With the Bethe-Salpeter equation (on r2SCAN's bands), we obtain for Cs2MgHgF6 [Fm-3m] a lowest singlet exciton binding energy from the Bethe–Salpeter equation of 1.850 eV and a ΔEST of 948.6 meV.